chalcopyrite-type CuPN2, Ga replacing P (GaP), 1 out of 8 by AK13 → total magnetization of the cell 2 μ_B, maximum local spin moment 0.203 μ_B
CaMgSc4O8 (space group R3m), Cd replacing Sc (CdSc) (4-fold site), 1 out of 16 by optB88-vdW → total magnetization of the cell 0.996 μ_B, maximum local spin moment 0.108 μ_B
zircon-type LuVO4 (space group I41/amd), Ru substituting for V, 1 in 6 by r2SCAN+D3(BJ) → total magnetization of the cell 1 μ_B, maximum local spin moment 0.531 μ_B
MgZn2Se2Te (space group Imm2), Au replacing Mg (AuMg), 1 out of 5 by r2SCAN+rVV10 → total magnetization of the cell 1 μ_B, maximum local spin moment 0.191 μ_B
Rb2CaBr4 (space group C2/m), S replacing Br (SBr) (next to 2 Ca), 1 out of 20 by r2SCAN+D3(BJ)-ATM → total magnetization of the cell 1 μ_B, maximum local spin moment 0.753 μ_B
In7NAs6 (space group R3m), neutral In vacancy (VIn) (site 2 of 7), supercell size: 42 atoms by DFT (LDA) (remark: doubtful: the moment doesn't fit the electron count, so bands are partly filled on this k-mesh) → total magnetization of the cell 1.923 μ_B, maximum local spin moment 0.518 μ_B
Hf2SSe3 (space group P3m1), V substituting for Hf (next to 3 S and 3 Se), 1 in 8 by r2SCAN+D3(BJ) (remark: doubtful: the moment doesn't fit the electron count, so bands are partly filled on this k-mesh) → total magnetization of the cell 1.248 μ_B, maximum local spin moment 1.488 μ_B
Cr2Se3 (chromium sesquiselenide) (space group P-31c), Co replacing Cr (CoCr) (site 2 of 3), 1 out of 16 by DFT (r2SCAN) (remark: doubtful: the run may have ended in a false, metastable or unconverged electronic or spin state) → total magnetization of the cell 45.02 μ_B
TiSiC2 (space group P-4m2), neutral C vacancy (VC) (next to 2 Si and 2 Ti), supercell size: 32 atoms by DFT-PBEsol (remark: doubtful) → total magnetization of the cell 0.217 μ_B, maximum local spin moment 0.027 μ_B
Ba5Ta4O15 (space group P-3m1), As replacing O (AsO) (site 3 of 3), 1 out of 15 by TM (remark: doubtful) → total magnetization of the cell 0.127 μ_B, maximum local spin moment 0.046 μ_B
GaAl3N4 (space group P-4m2), Zn replacing Al (ZnAl) (site 2 of 2), 1 out of 24 by DFT (r2SCAN) → total magnetization of the cell 1 μ_B, maximum local spin moment 0.146 μ_B
beta-BaV2P4O14, Sn replacing vanadium (Sn_V), 1 out of 4 by BLYP → total magnetization of the cell 7 μ_B, maximum local spin moment 2.093 μ_B